DFT results

AlMe2Cl adsorbed on α-cristobalite SiO2(101) with 4.9 OCH3 per nm², intact molecule, surface coverage 0.61 nm^-2
functional: RPA+rSE@PBEsol//r2SCAN+rVV10
remark: not checked against measurements; distant slab atoms move, so it may depend on the cell's size; counts from the monomer, though the vapour can be largely dimers; at best metastable, as a reacted form is lower in r2SCAN+rVV10
adsorption energy (negative if bound): -1.24 eV

Si(100)-(2×1) with one NH2 and one H on each dimer (NH2 all on the same side of the row) and adsorbed PH3, intact molecule, surface coverage 0.85 nm^-2
functional: HSE06-D3//r2SCAN+rVV10
remark: not checked against measurements
adsorption energy (negative if bound): -0.28 eV

O3 adsorbed at the bare (100) facet of MgO, intact molecule, surface coverage 0.71 nm^-2
functional: rev-vdW-DF2//r2SCAN+rVV10
remark: the gap nearly closes, so it's sensitive to the cell and method
adsorption energy (negative if bound): -0.84 eV

SiCl4 adsorbed on the bare (110) facet of Ta, intact molecule, surface coverage 0.81 nm^-2
functional: vdW-DF2
remark: the same calculation in r2SCAN+rVV10 missed its lab check; at best metastable, as a reacted form is lower in r2SCAN+rVV10
adsorption energy (negative if bound): -0.34 eV

AlMe2Cl adsorbed on fluorinated bixbyite Y2O3(111), with 3.1 bridging F per nm², intact molecule, surface coverage 0.52 nm^-2
functional: rev-vdW-DF2//r2SCAN+rVV10
remark: not checked against measurements; counts from the monomer, though the vapour can be largely dimers
adsorption energy (negative if bound): -2.64 eV

H2O adsorbed on amorphous HfO2 with 6.7 F per nm², coverage 0.84 per nm², intact
functional: HSE06-D3//r2SCAN+rVV10
remark: not checked against measurements; one small patch, and a learned potential made the glass; the surface is metastable, as it has a lower form; a bond of the surface opens
adsorption energy (negative if bound): -1.32 eV

NbCl5 adsorbed at the bare (101) facet of anatase-phase TiO2, intact molecule, surface coverage 0.86 nm^-2
functional: rev-vdW-DF2//r2SCAN+rVV10
remark: not checked against measurements; at best metastable, as a reacted form is lower in r2SCAN+rVV10
adsorption energy (negative if bound): -1.64 eV

MoO2Cl2 adsorbed on Mo(110) with an H precoverage of 10.7 nm⁻², surface cell area 1.12 nm²
functional: optB88-vdW//rev-vdW-DF2
remark: the same calculation in rev-vdW-DF2 missed its lab check on clean surfaces; the layer rearranges into a higher form than its reference, and a lower one may exist; it may split as it lands
adsorption energy (negative if bound): -3.90 eV
change in adsorption energy from the clean surface (positive if weaker): 1.04 eV

Al(CH3)Cl2 adsorbed on the Ru (0001) facet
functional: r2SCAN+rVV10//rev-vdW-DF2
remark: the same calculation in rev-vdW-DF2 missed its lab check; a bond is so stretched that an adsorbate may be little more than its pieces; some starts fell apart, so it may be short-lived
adsorption energy (negative if bound): -2.81 eV
formation energy (against Al(s), CH4(g), HCl(g) and H2(g)): -4.36 eV

CF2 on hydroxylated wurtzite ZnO(0001) (5.6 bridging OH/nm²), intact molecule, surface coverage 0.92 nm^-2
functional: rev-vdW-DF2//r2SCAN+rVV10
remark: not checked against measurements; the slab has an unscreened polarization field; at best metastable, as a reacted form is lower in r2SCAN+rVV10; a bond of the surface opens
adsorption energy (negative if bound): -2.10 eV

CO on bare alpha-MoO3(010), intact molecule, surface coverage 0.77 nm^-2
functional: r2SCAN+rVV10
remark: electrons probably enter the slab's conduction band, so it's sensitive to the cell and method; at best metastable, as a reacted form is lower in r2SCAN+rVV10; a bond of the surface opens
adsorption energy (negative if bound): -0.23 eV

Hf(NMe2)4 adsorbed on Si0.5Ge0.5(100)-(2×1), with one H on each dimer atom, intact molecule, surface coverage 0.82 nm^-2
functional: rev-vdW-DF2//r2SCAN+rVV10
remark: not checked against measurements; one random arrangement of the alloy
adsorption energy (negative if bound): -0.62 eV

hydrogen adatom on bare amorphous InGaZnO4, 0.86/nm² coverage
functional: r2SCAN+rVV10
remark: not checked against measurements; a self-trapped state could be lower; the gap nearly closes, so it's sensitive to the cell and method; one small patch, and a learned potential made the glass
adsorption energy (negative if bound): -2.91 eV
adsorption energy (against half a free H2 molecule): -0.58 eV

WF6/Ge(100)-(2×1)-Cl (one Cl bonded to each dimer atom), intact molecule, surface coverage 0.78 nm^-2
functional: r2SCAN+rVV10
remark: not checked against measurements
adsorption energy (negative if bound): -0.30 eV

H2S adsorbate on OH/NH-terminated β-Si3N4(0001) (6.0 OH nm⁻², 6.0 NH nm⁻²), intact molecule, surface coverage 0.67 nm^-2
functional: HSE06-D3//r2SCAN+rVV10
remark: not checked against measurements; the surface is metastable, as it has a lower form
adsorption energy (negative if bound): -0.37 eV

TiCl4 adsorbed on fluorinated α-Al2O3(0001) with 5.1 terminal F and 5.1 bridging F per nm², intact molecule, surface coverage 0.73 nm^-2
functional: RPBE-D3//r2SCAN+rVV10
remark: not checked against measurements
adsorption energy (negative if bound): -0.54 eV

SiO* on Si-terminated Mo3Si(110)
functional: RPBE//rev-vdW-DF2
remark: the same calculation in rev-vdW-DF2 missed its lab check
adsorption energy (negative if bound): -2.16 eV
formation energy (against H2O(g), SiH4(g) and H2(g)): -0.80 eV

O2 on Co/Si-terminated CoSi2(110)
functional: rev-vdW-DF2
remark: this method missed its lab check
adsorption energy (negative if bound): -3.07 eV
formation energy (against H2O(g) and H2(g)): 1.78 eV

MeNH2 adsorbed on bare Rh(111), coverage 1.01 per nm², intact
functional: r2SCAN+rVV10
remark: this method missed its lab check
adsorption energy (negative if bound): -1.50 eV

adsorbed SiH2I2 on the silicon-terminated (210) surface of HfSi (indexed with b < c < a)
functional: RPBE//rev-vdW-DF2
remark: the same calculation in rev-vdW-DF2 missed its lab check; some starts fell apart, so it may be short-lived
adsorption energy (negative if bound): -0.93 eV
formation energy (against HI(g), SiH4(g) and H2(g)): -2.15 eV

TaF5/hydroxylated m-ZrO2(-111), bridging OH density 4.5 nm⁻², intact molecule, surface coverage 0.75 nm^-2
functional: ωB97M-V//r2SCAN+rVV10
remark: not checked against measurements; counts from the monomer, though the vapour can be largely dimers; a bond of the surface opens
adsorption energy (negative if bound): -3.85 eV

N atom adsorbed on the clean Pt(111) surface, 0.94/nm² coverage
functional: RPBE
remark: the same calculation in r2SCAN+rVV10 missed its lab check
adsorption energy (negative if bound): -4.50 eV
adsorption energy (against half a free N2 molecule): 0.57 eV

CH3CHO adsorbed on the Co (0001) facet
functional: r2SCAN+rVV10//rev-vdW-DF2
remark: the same calculation in rev-vdW-DF2 missed its lab check
adsorption energy (negative if bound): -1.27 eV
formation energy (against CH4(g), H2O(g) and H2(g)): 1.60 eV

SiHMe3 adsorbed on TiN(111), with a full layer of O in the places of the next N, coverage 1.08 per nm², intact
functional: vdW-DF2
remark: not checked against measurements; an idealized termination
adsorption energy (negative if bound): -0.35 eV

CF3I adsorbed on the bare (111) facet of Cu, intact molecule, surface coverage 1.14 nm^-2
functional: rev-vdW-DF2
remark: the same calculation in r2SCAN+rVV10 missed its lab check
adsorption energy (negative if bound): -0.55 eV

NH3 adsorbed on AlN(0001) with OH on 3/4 of the top Al atoms and H2O on the remaining 1/4, intact molecule, surface coverage 1.00 nm^-2
functional: r2SCAN+rVV10
remark: not checked against measurements; the slab has an unscreened polarization field; the surface is metastable, as it has a lower form; at best metastable, as a reacted form is lower in r2SCAN+rVV10
adsorption energy (negative if bound): -0.48 eV

HCl adsorbed on bare InP(110), coverage 0.68 per nm², intact
functional: RPA@PBEsol//r2SCAN+rVV10
remark: not checked against measurements; at best metastable, as a reacted form is lower in r2SCAN+rVV10
adsorption energy (negative if bound): -0.25 eV

SiH3Cl adsorbed on Si-terminated C54-TiSi2(111) precovered with 10.3 Cl per nm², 1.36 nm² cell
functional: rev-vdW-DF2
remark: this method missed its lab check on clean surfaces; the surface itself rearranges; the layer rearranges into a lower form than its reference; the layer has a lower arrangement that the search missed; may include a further rebuilding of the surface
adsorption energy (negative if bound): -0.36 eV

Ta(NMe2)5 adsorbed on bare rutile SnO2(110), intact molecule, surface coverage 0.78 nm^-2
functional: r2SCAN+rVV10
remark: not checked against measurements; partly dissociated, with a bond stretched by over 18%; the gap nearly closes, so it's sensitive to the cell and method; depends on the slab's thickness
adsorption energy (negative if bound): -2.44 eV

N2(ads) on (Co,Si)-terminated CoSi(100) (Si precoverage = 15.4 atoms/nm²), surface cell area 1.17 nm²
functional: r2SCAN+rVV10//rev-vdW-DF2
remark: the same calculation in rev-vdW-DF2 missed its lab check on clean surfaces; the slab's lower magnetic state isn't used
adsorption energy (negative if bound): -0.14 eV

ClF3 adsorbed on the clean β-Ga2O3(010) surface, intact molecule, surface coverage 0.73 nm^-2
functional: ωB97M-V//r2SCAN+rVV10
remark: not checked against measurements; the surface is metastable, as it has a lower form; at best metastable, as a reacted form is lower in r2SCAN+rVV10
adsorption energy (negative if bound): -0.96 eV